DFT results

BiCrTiO$_6$ (space group P4$_2$nm) by r²SCAN+U shifted to the HSE06 gap → n(E ⊥ c) at 589 nm 2.53, refractive index n in the crystallographic c direction at λ = 589 nm 2.75
Ba$_2$LaFe$_3$O$_8$ (space group P4/mmm) by hybrid DFT (HSE06) → largest absolute integrated magnetization in any Fe atomic sphere 3.94 μ_B, largest absolute integrated magnetization in any O atomic sphere 0.19 μ_B
CoSBr (space group Pmmn) by hybrid DFT (HSE06) → calculated direct band gap 1.31 eV, calculated energy gap including spin-orbit interaction 1.11 eV, calculated min. direct gap (incl. SOC) 1.28 eV
Ni21Sb2P6 (space group Fm-3m), 121Sb Mössbauer spectrum by DFT (r2SCAN) → Sb isomer shift δ (vs. InSb) 0.67 mm/s, Sb Mössbauer quadrupole coupling constant e²qQ 0.00 mm/s
Co6IrPt (space group P-6m2) by DFT (r2SCAN) → relative change in magnetic moment per unit volumetric strain, (dM/M)/(dV/V) 0.57, bulk modulus B 239 GPa
SrYTe$_2$ (space group P4/mmm) by r²SCAN+rVV10 → density of states at the Fermi level with spin-orbit coupling 0.36 per eV per atom
Y6CuAl5 (space group Cmmm) by DFT (r2SCAN) → heat of formation -0.40 eV/atom
Sc6ZnIn5 (space group Cmmm) by DFT (r2SCAN) → Fermi-level density of states 0.49 per eV per atom
V6GeSi (space group Pm-3) by DFT (r2SCAN) → volume-normalised absorption cross-section of a small spherical particle in water over 400–700 nm 10 μm²/μm³, volume-normalised absorption cross-section of a small spherical particle in water over 700–1350 nm 3.8 μm²/μm³
KYHgS$_3$ (space group Cmcm) by r²SCAN+rVV10 → electron effective mass m* 0.37 mₑ
K$_5$H$_3$F$_2$ (space group C2/m) by DFT (r2SCAN) → avg. Bader charge (K) 0.82 e, avg. Bader charge (H) -0.77 e, avg. Bader charge (F) -0.88 e
WCoPt (space group Imm2) by DFT (r2SCAN) → orbital-resolved DOS at E$_F$ for W 5d (eV⁻¹ per W atom) 0.42, orbital-resolved DOS at E$_F$ for Co 3d (eV⁻¹ per Co atom) 0.73, orbital-resolved DOS at E$_F$ for Pt 5d (eV⁻¹ per Pt atom) 0.30
Sr$_2$YAu$_2$ (space group P4/mbm) by DFT (r2SCAN) → unscreened Drude plasma frequency ħω_p 2.57 eV, unscreened plasma energy (minimum over polarisation directions) 2.49 eV, first (lowest) plasmon energy 8.63 eV, quasi-static Q$_{LSPR}$ (−ε$_1$/ε$_2$) at 633 nm 0.80, solar absorptance α$_s$ (opaque) 37 %, luminous transmittance T$_{lum}$ for a 10 nm thin film 38 %
LaScGe$_2$ (space group Pnma) by DFT (r2SCAN) → resistivity–mean free path product along the worst axis 63.8 ×10⁻¹⁶ Ω m²
Sc$_3$Ni$_2$Ga$_7$ (space group Cmmm) by DFT (r2SCAN) → heat of formation -0.58 eV/atom
Na5CaTaP4 (space group Cc) by DFT (r2SCAN) → energy above the hull (EAH) 0.0 meV atom⁻¹, E$_{coh}$ per atom 3.42 eV/atom, density 2.89 g/cc, ΔE$_f$ with SOC -0.790 eV/atom